Calculated properties

Compound & System & Method & Remark & Result \\
\hline
elementary step CHCHCCHCCH* + * → CHCCHCCH* + CH* on Ir(100) & - & harmonic transition-state theory on rev-vdW-DF2 & this method missed its lab check on barriers & lg(k_fwd/s⁻¹) at 200 °C 1.7; lg(k_fwd/s⁻¹) at 300 °C 3.7; lg(k_fwd/s⁻¹) at 400 °C 5.1; log10 k_b (s⁻¹ per site, unit coverages) at 300 °C 1.9 \\
reaction Rh(acac)(cod)* + H* → Rh(cod)* + Hacac* on Rh(111) precovered with 5.1 H per nm² & 1.57 nm² cell, Hacac: acetylacetone (enol), acac: acetylacetonate, cod: 1,5-cyclooctadiene & harmonic transition-state theory on r²SCAN+rVV10//rev-vdW-DF2 & the same calculation in rev-vdW-DF2 missed its lab check on clean surfaces' barriers; a lower path, on which other bonds change too, may exist; the slab's lower magnetic state isn't used; may be too fast, as any rise to the separated fragments isn't counted & log10 of the forward rate constant in s⁻¹ at 200 °C, per site at unit coverages -0.8; log10 of the forward rate constant in s⁻¹ at 300 °C, per site at unit coverages 1.9; log10 of the forward rate constant in s⁻¹ at 400 °C, per site at unit coverages 3.8 \\
reaction Sc(N(CH3)2)3* → Sc(N(CH3)2)2* + N(CH3)2* on Al/Sc-terminated Al3Sc(111) precovered with 3.4 N(CH3)2 per nm² & 2.03 nm² cell & harmonic transition-state theory on r²SCAN+rVV10//rev-vdW-DF2 & the same calculation in rev-vdW-DF2 missed its lab check on clean surfaces' barriers; the layer rearranges into a higher form than its reference, and a lower one may exist; an adsorbed state may be short-lived; may be too fast, as any rise to the separated fragments isn't counted & lg(k_fwd/s⁻¹) at 200 °C -0.3; lg(k_fwd/s⁻¹) at 300 °C 2.0; lg(k_fwd/s⁻¹) at 400 °C 3.6 \\
dissociation of adsorbed CH2CHCCH into adsorbed CH2CHCC and H on the Si/Ti-terminated Ti5Si3(0001) surface & - & harmonic transition-state theory on optB88-vdW//rev-vdW-DF2 & the same calculation in rev-vdW-DF2 missed its lab check on barriers; the program warned about an electronic state & lg(k_fwd/s⁻¹) at 200 °C -0.9; lg(k_fwd/s⁻¹) at 300 °C 1.6; lg(k_fwd/s⁻¹) at 400 °C 3.4; log10 k_b (s⁻¹ per site, unit coverages) at 300 °C -2.9; log10 of the reaction probability per incident gas molecule at 300 °C 0.0 \\
reaction H2* → 2 H* on Si-terminated PtSi(011) (axes b < a < c) precovered with 5.1 CH3 per nm² & 1.58 nm² cell & harmonic transition-state theory on optB88-vdW//rev-vdW-DF2 & the same calculation in rev-vdW-DF2 missed its lab check on clean surfaces' barriers & lg(k_fwd/s⁻¹) at 200 °C 1.1; lg(k_fwd/s⁻¹) at 300 °C 2.6; lg(k_fwd/s⁻¹) at 400 °C 3.6; log10 k_b (s⁻¹ per site, unit coverages) at 300 °C 7.8; log₁₀ of the reaction probability per gas-surface collision at 300 °C, without blocking by the layer -9.0 \\
the reaction CH3CHCH2* → CH2CHCH2* + H* on Ni-terminated δ-Ni2Si(100) (axes b < a < c) precovered with 13.4 Si per nm² & 1.05 nm² cell & harmonic transition-state theory on r²SCAN+rVV10//rev-vdW-DF2 & the same calculation in rev-vdW-DF2 missed its lab check on clean surfaces' barriers; the surface itself rearranges; the barrier may be too high, as the path starts above the reactants' lowest state & lg(k_fwd/s⁻¹) at 200 °C -0.2; lg(k_fwd/s⁻¹) at 300 °C 2.2; lg(k_fwd/s⁻¹) at 400 °C 3.9; log10 k_b (s⁻¹ per site, unit coverages) at 300 °C -1.3 \\
Me-amd* + SiH3* formation from SiH3N(C(CH3)(NCH3))(CH3)* on (110)-oriented, Co/Si-terminated CoSi2 & Me-amd: N,N'-dimethylacetamidinate & harmonic transition-state theory on optB88-vdW//rev-vdW-DF2 & the same calculation in rev-vdW-DF2 missed its lab check on barriers; it probably has a faster way to split; DFT didn't follow the whole path & lg(k_fwd/s⁻¹) at 200 °C 11.0; lg(k_fwd/s⁻¹) at 300 °C 11.2; lg(k_fwd/s⁻¹) at 400 °C 11.4; log10 k_b (s⁻¹ per site, unit coverages) at 300 °C -2.4; log10 of the reaction probability per incident gas molecule at 300 °C -0.2 \\
MoO2I2* → MoO2I* + I* on Mo(321) precovered with 12.6 NH/nm² & 1.11 nm² cell & harmonic transition-state theory on optB88-vdW//rev-vdW-DF2 & the same calculation in rev-vdW-DF2 missed its lab check on clean surfaces' barriers; it may split as it lands; may be too fast, as any rise to the separated fragments isn't counted & lg(k_fwd/s⁻¹) at 200 °C 8.4; lg(k_fwd/s⁻¹) at 300 °C 9.2; lg(k_fwd/s⁻¹) at 400 °C 9.7 \\
decomposition of Si2Cl6* to SiCl2SiCl3* + Cl* over silicon-terminated C54 TiSi2(111) with additional preadsorbed silicon (8.8 atoms/nm²) & 1.36 nm² cell & harmonic transition-state theory on optB88-vdW//rev-vdW-DF2 & the same calculation in rev-vdW-DF2 missed its lab check on clean surfaces' barriers; DFT didn't follow the whole path & lg(k_fwd/s⁻¹) at 200 °C 7.1; lg(k_fwd/s⁻¹) at 300 °C 8.0; lg(k_fwd/s⁻¹) at 400 °C 8.6; log10 k_b (s⁻¹ per site, unit coverages) at 300 °C 2.5; log10 of the reaction probability per incident gas molecule at 300 °C -3.3 \\
reaction H2* + Cl* → HCl* + H* on Al/Ir-terminated IrAl(110) precovered with 7.8 Cl per nm² & 1.02 nm² cell & harmonic transition-state theory on optB88-vdW//rev-vdW-DF2 & the same calculation in rev-vdW-DF2 missed its lab check on clean surfaces' barriers; the layer rearranges into a higher form than its reference, and a lower one may exist & log10 of the forward rate constant in s⁻¹ at 200 °C, per site at unit coverages -2.1; log10 of the forward rate constant in s⁻¹ at 300 °C, per site at unit coverages -0.2; log10 of the forward rate constant in s⁻¹ at 400 °C, per site at unit coverages 1.1; log10 k_b (s⁻¹ per site, unit coverages) at 300 °C -1.7 \\
the reaction HfH(cyclo[CCHCHCHCH])(NH)Cl* → HfH(NH)Cl* + cyclo[CCHCHCHCH]* on Hf/N-terminated HfN(100) & - & harmonic transition-state theory on r²SCAN+rVV10//rev-vdW-DF2 & the same calculation in rev-vdW-DF2 missed its lab check on barriers; the saddle has no imaginary mode on a rigid slab; an earlier saddle may be higher & lg(k_fwd/s⁻¹) at 200 °C 1.0; lg(k_fwd/s⁻¹) at 300 °C 3.1; lg(k_fwd/s⁻¹) at 400 °C 4.5; log10 k_b (s⁻¹ per site, unit coverages) at 300 °C 11.4 \\
reaction Al(N(CH3)2)* + H* → Al* + HN(CH3)2* on Al-terminated D023-ZrAl3(110) & - & harmonic transition-state theory on optB88-vdW//rev-vdW-DF2 & the same calculation in rev-vdW-DF2 missed its lab check on barriers; the saddle is only one stage's, and another may be higher; DFT didn't follow the whole path & log10 of the forward rate constant in s⁻¹ at 200 °C, per site at unit coverages -3.4; log10 of the forward rate constant in s⁻¹ at 300 °C, per site at unit coverages -0.2; log10 of the forward rate constant in s⁻¹ at 400 °C, per site at unit coverages 2.0; log10 k_b (s⁻¹ per site, unit coverages) at 300 °C 1.3 \\
reaction Mo(N(CH3)2)4* → Mo(N(CH3)2)3* + N(CH3)2* on Si-terminated tetragonal MoSi2(112) precovered with 4.8 H per nm² & 1.65 nm² cell & harmonic transition-state theory on RPBE//rev-vdW-DF2 & the saddle has no imaginary mode on a rigid slab; the surface itself rearranges; may be too fast, as any rise to the separated fragments isn't counted & lg(k_fwd/s⁻¹) at 200 °C 9.8; lg(k_fwd/s⁻¹) at 300 °C 10.5; lg(k_fwd/s⁻¹) at 400 °C 10.9 \\
CH3CH2OH(ads) → CH3CH2O(ads) + H(ads) on MeCp-covered Ru(0001) (1.9 MeCp/nm²) & 1.59 nm² cell & harmonic transition-state theory on rev-vdW-DF2 & this method missed its lab check on clean surfaces' barriers & lg(k_fwd/s⁻¹) at 200 °C 9.5; lg(k_fwd/s⁻¹) at 300 °C 10.1; lg(k_fwd/s⁻¹) at 400 °C 10.6; log10 k_b (s⁻¹ per site, unit coverages) at 300 °C 2.5 \\
H atom transfer from adsorbed HN(CH3)2 to the Al-terminated Ni2Al3(10-11) surface, leaving N(CH3)2* & - & harmonic transition-state theory on r²SCAN+rVV10//rev-vdW-DF2 & the same calculation in rev-vdW-DF2 missed its lab check on barriers & lg(k_fwd/s⁻¹) at 200 °C 6.0; lg(k_fwd/s⁻¹) at 300 °C 7.3; lg(k_fwd/s⁻¹) at 400 °C 8.2; log10 k_b (s⁻¹ per site, unit coverages) at 300 °C 0.5; log10 of the reaction probability per incident gas molecule at 300 °C 0.0 \\
H loss from BH2N(C(CH3)(NCH3))(CH3)* to give BHN(C(CH3)(NCH3))(CH3)* + H* on the Co(0001) facet & - & harmonic transition-state theory on optB88-vdW//rev-vdW-DF2 & the same calculation in rev-vdW-DF2 missed its lab check on barriers; a lower, chelated state may have been missed & lg(k_fwd/s⁻¹) at 200 °C 10.1; lg(k_fwd/s⁻¹) at 300 °C 10.6; lg(k_fwd/s⁻¹) at 400 °C 11.0 \\
the reaction CH3N* → CH3* + N* on Sc/Si-terminated ScSi(010) (axes c < a < b) & - & harmonic transition-state theory on optB88-vdW//rev-vdW-DF2 & the same calculation in rev-vdW-DF2 missed its lab check on barriers & lg(k_fwd/s⁻¹) at 200 °C -1.1; lg(k_fwd/s⁻¹) at 300 °C 1.5; lg(k_fwd/s⁻¹) at 400 °C 3.4; log10 k_b (s⁻¹ per site, unit coverages) at 300 °C -4.5 \\
cyclo[CH2CH2CH2CH2CH2CH2CH2CH2]* → cyclo[CH2CH2CH2CH2CH2CH2CH2CH]* + H* on Pt(111) & - & harmonic transition-state theory on r²SCAN+rVV10//rev-vdW-DF2 & the same calculation in rev-vdW-DF2 missed its lab check on barriers & lg(k_fwd/s⁻¹) at 200 °C 6.8; lg(k_fwd/s⁻¹) at 300 °C 7.8; lg(k_fwd/s⁻¹) at 400 °C 8.6; log10 k_b (s⁻¹ per site, unit coverages) at 300 °C 5.5; log10 of the reaction probability per incident gas molecule at 300 °C -0.1 \\
reaction SiCl4* → SiCl3* + Cl* on Si-terminated NiSi2(111) precovered with 8.7 Cl per nm² & 1.15 nm² cell & harmonic transition-state theory on RPBE//rev-vdW-DF2 & the surface itself rearranges; the barrier may be too high, as the path starts above the reactants' lowest state; the layer rearranges into a higher form than its reference, and a lower one may exist; the barrier may be too low, as DFT didn't follow the whole path; may be too fast, as any rise to the separated fragments isn't counted; the reactant is unbound in this method, so this means little & lg(k_fwd/s⁻¹) at 200 °C -28.2; lg(k_fwd/s⁻¹) at 300 °C -21.1; lg(k_fwd/s⁻¹) at 400 °C -16.0 \\
Nb(CH3)3Cl2* → Nb(CH3)2Cl2* + CH3* step on Si-terminated NbSi2(10-12) already holding 3.3 N(CH3)2* per nm² & 1.53 nm² cell & harmonic transition-state theory on rev-vdW-DF2 & this method missed its lab check on clean surfaces' barriers; the layer rearranges into a higher form than its reference, and a lower one may exist; the search may have missed a lower arrangement of the layer; may be too fast, as any rise to the separated fragments isn't counted & lg(k_fwd/s⁻¹) at 200 °C 10.8; lg(k_fwd/s⁻¹) at 300 °C 11.3; lg(k_fwd/s⁻¹) at 400 °C 11.6; log₁₀ of the reaction probability per gas-surface collision at 300 °C, without blocking by the layer -3.6 \\
CH3CCHC(ads) → CH2CCHC(ads) + H(ads) on HfSi(210) (Si termination, b < c < a setting) & - & harmonic transition-state theory on RPBE//rev-vdW-DF2 & - & lg(k_fwd/s⁻¹) at 200 °C 4.1; lg(k_fwd/s⁻¹) at 300 °C 5.7; lg(k_fwd/s⁻¹) at 400 °C 6.8; log10 k_b (s⁻¹ per site, unit coverages) at 300 °C 8.1 \\
reaction NiCl2* + Al* → AlCl* + NiCl* on Al/Ni-terminated NiAl(110) precovered with 12.8 Al per nm² & 0.94 nm² cell & harmonic transition-state theory on r²SCAN+rVV10//rev-vdW-DF2 & the same calculation in rev-vdW-DF2 missed its lab check on clean surfaces' barriers; it may split as it lands; the surface itself rearranges; the barrier may be too low, as DFT didn't follow the whole path; a lower minimum lies just before the saddle; DFT didn't follow the whole path; may be too fast, as any rise to the separated fragments isn't counted & log10 of the forward rate constant in s⁻¹ at 200 °C, per site at unit coverages 13.0; log10 of the forward rate constant in s⁻¹ at 300 °C, per site at unit coverages 13.1; log10 of the forward rate constant in s⁻¹ at 400 °C, per site at unit coverages 13.1 \\
the reaction SiH4* → SiH3* + H* on Ni/Si-terminated NiSi(111) precovered with 1.9 Me-amd per nm² & 1.54 nm² cell, Me-amd: N,N'-dimethylacetamidinate & harmonic transition-state theory on RPBE//rev-vdW-DF2 & an adsorbed state may be short-lived; the search may have missed a lower arrangement of the layer & lg(k_fwd/s⁻¹) at 200 °C 5.0; lg(k_fwd/s⁻¹) at 300 °C 5.9; lg(k_fwd/s⁻¹) at 400 °C 6.6 \\
reaction CHOH* → COH* + H* on Si-terminated ZrSi2(021) (axes c < a < b) & - & harmonic transition-state theory on RPBE//rev-vdW-DF2 & - & lg(k_fwd/s⁻¹) at 200 °C 3.6; lg(k_fwd/s⁻¹) at 300 °C 5.2; lg(k_fwd/s⁻¹) at 400 °C 6.4; log10 k_b (s⁻¹ per site, unit coverages) at 300 °C 3.7 \\